DFT results

According to MACE-MPA-0 (machine-learned potential), a neutral Ti-on-Hf antisite (site 3 of 3) in Hf3Ti2W3C4 in P3m1 (48-atom cell, from the pure elements) has a formation energy E$_{f}$ of 0.22 eV. According to r2SCAN meta-GGA, a neutral Mo vacancy (site 1 of 4) in Nb3Mo13 in Pm-3m (32-atom cell, Mo-rich) (remark: doubtful) has a formation energy E$_{f}$ of 3.98 eV. At the DFT (PBEsol) level, a neutral Mn vacancy in K$_{4}$MnCl$_{6}$ (potassium hexachloromanganate(II)) in Im-3m (44-atom supercell, elemental reference states) shows a formation energy E$_{f}$ of 2.52 eV. According to DFT (PBEsol), a neutral Th vacancy (next to 3 N and 1 O) in AsNOTh$_{2}$ in P3m1 (30-atom supercell, elemental reference states) has a formation energy E$_{f}$ of 10.05 eV. At the MS0 level, a neutral Au vacancy in SrAuZnSi2 in I-4m2 (25-atom cell, from the pure elements) (remark: doubtful: it includes the strain energy of another functional's geometry) shows a formation energy E$_{f}$ of 1.60 eV. According to BEEF-vdW, a neutral Br vacancy (site 1 of 3) in CsGaBr$_{4}$ (cesium tetrabromogallate) in Pnma (24-atom supercell, elemental reference states) (remark: doubtful: it includes the strain energy of another functional's geometry) has a formation energy E$_{f}$ of 2.59 eV. At the DFT-LDA level, a neutral Zr-on-Lu antisite (site 1 of 2) in Lu$_{4}$O$_{12}$Zr$_{3}$ in P-1 (38-atom supercell, elemental reference states) (remark: doubtful: it includes the strain energy of another functional's geometry) shows a formation energy E$_{f}$ of 2.00 eV. At the HSE06 hybrid DFT level, a neutral Cl vacancy in Br$_{3}$ClGeRb$_{2}$ in Immm (35-atom supercell, elemental reference states) (remark: doubtful: it includes the strain energy of another functional's geometry) shows a formation energy E$_{f}$ of 2.94 eV. According to DFT (PBEsol), a neutral Te vacancy (site 5 of 6) in CdMgTe$_{6}$Zn$_{4}$ in Pmm2 (24-atom supercell, elemental reference states) has a formation energy E$_{f}$ of 2.81 eV. According to r2SCAN meta-GGA, neutral interstitial Cs in As$_{3}$Cs$_{2}$ in Fmmm (Cs-rich environment, 30 atoms per supercell) has a formation energy E$_{f}$ of 0.46 eV. At the r2SCAN meta-GGA level, a neutral Al-on-Ni antisite (next to 8 Al, 1 Ni and 5 Rh) in Al$_{2}$NiRh in P4/mmm (24-atom supercell, elemental reference states) shows a formation energy E$_{f}$ of 1.48 eV. According to DFT-LDA, a neutral O vacancy in Mg$_{2}$O$_{4}$Zr in Fd-3m (28-atom supercell, elemental reference states) (remark: doubtful: it includes the strain energy of another functional's geometry) has a formation energy E$_{f}$ of 7.21 eV. According to SevenNet-l3i5 (machine-learned potential), neutral interstitial B in Pd$_{2}$SbY in P6$_{3}$/mmc (32-atom supercell, elemental reference states) has a formation energy E$_{f}$ of 1.10 eV. At the MS-B86bl level, neutral interstitial Se in Cu$_{4}$K$_{2}$Se$_{9}$Y$_{4}$ in C2/m (38-atom supercell, elemental reference states) (remark: doubtful: it includes the strain energy of another functional's geometry) shows a formation energy E$_{f}$ of 0.87 eV. At the r2SCAN meta-GGA level, neutral interstitial C in C$_{3}$Hf$_{4}$N$_{3}$Nb$_{2}$ in P2/m (24-atom supercell, elemental reference states) shows a formation energy E$_{f}$ of 5.24 eV. According to r2SCAN meta-GGA, a neutral Co vacancy (site 1 of 2) in Co$_{8}$MoNbW$_{2}$ in P-4m2 (24-atom supercell, elemental reference states) has a formation energy E$_{f}$ of 1.85 eV. At the HSE06 hybrid DFT level, a neutral Ni vacancy (site 1 of 4) in InNi$_{8}$Sc$_{3}$ in R3m (36-atom supercell, elemental reference states) (remark: doubtful: it includes the strain energy of another functional's geometry) shows a formation energy E$_{f}$ of 1.34 eV. According to r2SCAN meta-GGA, a neutral Ga vacancy (next to 2 Ga, 5 Hf and 2 Zr) in ordered Hf$_{0.5}$Zr$_{0.5}$Ga in C2 (32-atom supercell, elemental reference states) has a formation energy E$_{f}$ of 3.19 eV. At the r2SCAN+D3(BJ) level, neutral interstitial H in dolomite-type B$_{2}$CaO$_{6}$Sn (40-atom supercell, elemental reference states) (remark: doubtful: it includes the strain energy of another functional's geometry) shows a formation energy E$_{f}$ of 2.09 eV. According to r2SCAN meta-GGA, a neutral Pt vacancy (4-fold site) in CuGe$_{4}$Pt$_{3}$Y$_{2}$ in P-4m2 (30-atom supercell, elemental reference states) has a formation energy E$_{f}$ of 2.00 eV. According to HSE06 hybrid DFT, a neutral Ga vacancy (10-fold site) in BaCo$_{2}$Ga$_{9}$ in P6/mmm (24-atom supercell, elemental reference states) (remark: doubtful: it includes the strain energy of another functional's geometry) has a formation energy E$_{f}$ of 1.51 eV. According to r2SCAN meta-GGA, a neutral Cu-on-Ga antisite in CaCuGa$_{2}$Pt in I-4m2 (25-atom supercell, elemental reference states) has a formation energy E$_{f}$ of 0.97 eV. According to PET-OMAD-S (machine-learned potential), a neutral Cu-on-Pd antisite (site 6 of 7) in Pd14CuBi in Amm2 (32-atom cell, from the pure elements) has a formation energy E$_{f}$ of 0.08 eV. At the r2SCAN+D3(BJ) level, neutral interstitial H in AlPd$_{6}$Y in P4/mmm (32-atom supercell, elemental reference states) shows a formation energy E$_{f}$ of -0.41 eV.